Simulation summary

According to LAK, Ba2IrPtSe6 [Fm-3m] has an energy of formation of -0.71 eV/atom.